amorphous phase of InGaZnO4 (3 K/ps quench), Ga atom (bonded to 5 O at 1.84 to 2.18 Å), pristine structure from quench run 3 by r2SCAN (remark: such values missed their lab check; a learned potential made the glass) => ⁷¹Ga NMR quadrupolar coupling parameter C_Q 12.1 MHz, η (EFG) 0.07